Simulation summary

Compound, Space group, Case, Theory, Remark, Result
chalcopyrite AgInS₂, -, -, DFT-LDA, without LO-TO splitting, top zone-centre optical mode 322 cm-1
AgNO3, R3m, on the lattice of KNO3, LAK, doubtful: it relaxed to a cell whose proportions differ from the given one's by over 8%, harmonic average of the effective mass of holes over crystal directions 2.856 m_e